{"compound": "AsNi", "space_group": "Cm", "system": "Sb-for-As substitution (site 2 of 2), substitution level 1/18", "method": "r2SCAN", "electronic density of states near the Fermi level (within about 0.4 eV) [states/eV per atom]": 0.475}
{"compound": "Sn3SiGe4", "space_group": "P3m1", "system": "neutral Ge vacancy (next to 3 Ge and 1 Si), 32-atom cell, from the pure elements", "method": "LDA", "E_form [eV]": 2.28}